1. amorphous Ta2O5 (4.7 OH/nm²) after dissociative adsorption of MoCl5 to MoCl4* and Cl* (one surface O transferred to Mo in the relaxed product), reaction MoOCl4* + H2 → MoHCl4(OH)*, in-plane cell area 1.27 nm², pressure of the gas 10 Pa: transition-state theory on HSE06-D3(BJ)//r²SCAN+rVV10 (remark: not checked against measurements; a higher saddle may lie on the way; one patch of a glass that a learned potential made; the precursor's own reaction is doubtful; the product can fall back, so it assumes a further step that takes 1 s; the reference surface relaxed to a lower form; the slab has a lower form; with estimated vibrations) log10 of the net rate per site in s⁻¹, ignoring competing reactions (150 °C) -21.4, log10 of the net rate per site in s⁻¹, ignoring competing reactions (250 °C) -19.5, log10 of the net rate per site in s⁻¹, ignoring competing reactions (350 °C) -18.2, log10 of the net rate per site in s⁻¹, ignoring competing reactions (450 °C) -17.3
2. Hf0.5Zr0.5O2 in the tetragonal P42/nmc structure with Mg replacing 3.12% of the cations, charge-balanced by vacancies on 1.56% of the O sites, epitaxially strained to the (111) plane of the polar phase at +1% biaxial strain, in its own lowest-energy orientation, single Zr16Hf15MgO63 SQS: r²SCAN+rVV10 (remark: the tetragonal cell is distorted, and is tetragonal only on average) mean Born effective charge of Mg 2.28 e, mean Born effective charge of Hf 5.23 e, mean Born effective charge of Zr 5.33 e, mean Born effective charge of O -2.64 e
3. H2O2 on the bare (110) surface of rutile TiO2, molecular adsorbate, areal density 0.87 nm⁻²: HSE06-D3//r²SCAN+rVV10 (remark: depends on the slab's thickness) adsorption energy (negative if bound) -1.11 eV
4. monoclinic HfO2 (space group P21/c), interstitial Mo, net spin 1 μB at charge +3 and 2 μB at charge +2, in a metastable form at charge +2: r2SCAN (remark: a lower electronic state was found; such values missed their lab check) emission width at 0 K (electron capture at charge +3) 0.43 eV
5. gaseous Mo(C6H6)(CO)3: ωB97M-V//PBE0-D3(BJ) ground-state spin multiplicity 1
6. Rh(111) at zero adsorbate coverage, removal of one surface atom as Rh(g), A = 0.75 nm² per surface cell: r²SCAN+rVV10 (remark: not checked against measurements; an upper bound; its electronic state is in doubt; r2SCAN+rVV10's magnetism here may be an artefact) removal energy (at the easiest site found, with any ligands taken from the surface) 7.18 eV
7. TaSi2 (space group P6222), Ta migration by the vacancy mechanism, self-diffusion: optB86b-vdW on r²SCAN geometries (remark: not checked against measurements; activation energies built on it missed their lab check) migration barrier (in all three dimensions) 5.38 eV
8. rutile SnO2 (space group P42/mnm), Sb on Sn's site, charge +1, no free-carrier scattering, 1e20 defects/cm³, averaged over directions: r²SCAN + T-matrix and Boltzmann transport (remark: this method missed its lab check on dopants that give free carriers) lattice thermal conductivity at 300 K (with only the defect's mass change) 47.1 W/(m K)
9. RuO4 (space group P-43n): optB88-vdW//rev-vdW-DF2 (remark: not checked against measurements) harmonic free energy of formation at 200 °C (from solid Ru and O2 gas at 1 bar) -0.505 eV/atom, harmonic free energy of formation at 300 °C (from solid Ru and O2 gas at 1 bar) -0.444 eV/atom, harmonic free energy of formation at 400 °C (from solid Ru and O2 gas at 1 bar) -0.384 eV/atom
10. ordered Hf0.5Zr0.5O2 (space group P-1), titanium atom occupying a hafnium lattice site (Ti_Hf), chemically ordered alloy: HSE06 (remark: this method missed its lab check on levels) zero phonon line (hole capture at charge -1) 3.74 eV, relaxation energy (hole capture at charge -1) 0.99 eV, mean phonon energy (hole capture at charge -1) 74 meV, lower bound on the Huang Rhys factor (hole capture at charge -1) 13.5, classical barrier to nonradiative capture (hole capture at charge -1) 1.89 eV, emission peak if radiative (hole capture at charge -1) 2.74 eV
11. gas-phase dissociation Mo(PhEt)(CO)2 → Mo(PhEt)(CO) + CO, PhEt: ethylbenzene: r²SCAN-D4//ωB97X-D3(BJ) (remark: not checked against measurements) bond dissociation energy at 0 K 2.38 eV
12. single molybdenum adatom on Ta(110) whose surface layer is a quarter Cu: transition-state theory on r²SCAN+rVV10 (remark: not checked against measurements; the added element's arrangement is assumed) rate per path of hopping in the easiest direction (25 °C) 2.4e-10 s⁻¹, rate per path of hopping in the easiest direction (100 °C) 7.4e-06 s⁻¹, rate per path of hopping in the easiest direction (250 °C) 0.97 s⁻¹, rate per path of hopping in the easiest direction (400 °C) 670 s⁻¹
13. interstitial O in a stack of amorphous ZrO2 between Pt(111) electrodes, 3.7 Å inside the electrode from interface 1, 9.9×10¹³ per cm²: PBEsol (remark: one site in one model; only its sign was checked against measurements) shift of the electron barrier (positive if the effective work function rises) -0.10 eV
14. Cu (space group Fm-3m), (111) cleavage with Mg replacing Cu atoms at the fracture plane, magnesium sheet concentration 4.52/nm², equivalent to 1 in every 4 primitive planar cells, neutral supercell, split at an interlayer distance of 2.06 Å: r2SCAN (remark: not checked against measurements) change in the rigid work of separation per Mg atom (from the pure crystal's) -0.31 eV, peak traction (in rigid separation) 20.4 GPa, relative change in the peak traction (from the pure crystal's) -8.3 %
15. GaN (wurtzite), Y content 16.7% of cation sites, (0001) film, biaxial strain ε = -3%, one quasi-random cation arrangement in a Ga40Y8N48 cell: PBEsol (remark: not checked against measurements) electromechanical coupling kt² 1.2 %
16. gas-phase reaction Al(CH3CH(CH2)CH3)2(Me-amd) → Al(CH3CH(CH2)CH3)(Me-amd)(CH3) + CH3CHCH2, Me-amd: N,N'-dimethylacetamidinate: PBE0-D3(BJ) (remark: the same calculation in ωB97M-V missed its lab check) reaction enthalpy at 298 K 89.4 kJ/mol, reaction entropy at 298 K and 1 bar 196 J/(mol K)